First-principles data

We ran r²SCAN-L on Ag3NaK2Sb2 (space group R-3m) (remark: doubtful) and found that its hole mass (harmonic mean over directions) is 0.801 m_e.
When BaGa2O4 (space group P6322) is calculated with r²SCANh+SOC, the calculated band gap is 4.53 eV.
When HgPbSSe (space group P3m1) is calculated with r²SCANh, the calculated smallest direct gap is 1.697 eV.
We ran HSE06 hybrid DFT on CdZn3Be2Se2Te4 (space group C2) (+2% [100] uniaxial strain) and found that its calculated band gap is 2.15 eV.